DFT results

gas-phase ligand exchange Cu(hfac)(vtms) + BH3 → CuH(vtms) + BH2OC(CF3)(CHC(CF3)(O)), hfac: hexafluoroacetylacetonate, vtms: vinyltrimethylsilane, SiC5H12
functional: ωB97X-D3(BJ)
r_Cu–H (new bond in product 1): 1.53 angstrom
Mayer bond order of the first product's new copper–hydrogen bond: 0.97
Hirshfeld stockholder charge on the first product's copper atom: 0.21 e
distance between the newly bonded B and O atoms in the second product: 1.55 angstrom
MBO(B–O) for the new bond in the second product: 1.52
Hirshfeld (stockholder) charge on the second product's B atom: 0.09 e